Cr2GaC MAX phase (P63/mmc), no spin by r²SCAN -> ρ_calc 7.08 g/cm3, atomization energy per atom 4.37 eV/atom, Fermi-level density of states 0.693 per eV per atom; vs experiment: Cr2GaC (P63/mmc): density = 6.81 g/cm³ (theoretical density from lattice parameters)
cubic FeNi2O4 (No. 227) by r²SCAN+U -> shear elastic modulus 57 GPa, Young's modulus (Y) 155 GPa
trigonal K4O12Zr5(01-12) surface (No. 164) by r²SCAN -> surface formation energy 1.11 J m-2
orthorhombic O20Sn3Ti7 (No. 65) by evGW0 from r²SCAN -> lowest direct quasiparticle bandgap at the evGW₀ level 3.79 eV